crystal & space group & case & method & remark & result \\
\hline
Sc$_5$CoAg$_4$ (110) & P4/mmm, tetragonal & t$_{film}$ = 6.9 Å & BEEF-vdW & - & density of states within about 0.2 eV of the Fermi level 1.078 states/eV per atom; largest spin moment on one atom 0.544 μB \\
CrPt5 & P4/mmm & (110) surface, 3.8 Å film & MS1 & - & density of states within about 0.2 eV of the Fermi level 1.299 states/eV per atom; spin polarisation near the Fermi level -1.09 %; largest spin moment on one atom 1.400 μB \\
TaMoSe$_3$Te & Cm, monoclinic & sheet, 2 monolayers & DFT-LDA & - & density of states within about 0.2 eV of the Fermi level 0.323 states/eV per atom \\
LaRhNiAl$_2$ & P4/nmm, tetragonal & - & GGA-PBEsol & - & density of states within about 0.2 eV of the Fermi level 0.646 states/eV per atom; shear modulus (Hill average) 35.27 GPa; Young's modulus (Hill average) 95.65 GPa; elastic constant C11 161.5 GPa; elastic constant C12 84.91 GPa; elastic constant C13 86.63 GPa \\
Co$_3$Cu$_2$Al$_8$ (110) & Cmmm, orthorhombic & t$_{film}$ = 13.1 Å & HSE06 hybrid DFT & - & density of states within about 0.2 eV of the Fermi level 0.308 states/eV per atom \\
TaPt2SSe5 & Cm & - & DFT-LDA & - & density of states within about 0.2 eV of the Fermi level 0.428 states/eV per atom \\
Nb$_4$InTe$_4$Se$_4$ (001) & F-43m, cubic & t$_{film}$ = 16.5 Å & HSE06 hybrid DFT & - & density of states within about 0.2 eV of the Fermi level 0.317 states/eV per atom \\
V$_2$MnRu$_3$ & P4/mmm, tetragonal & - & HSE06 hybrid DFT & not the ground state & density of states within about 0.2 eV of the Fermi level 0.354 states/eV per atom; spin polarisation near the Fermi level 58.10 %; largest spin moment on one atom 4.100 μB \\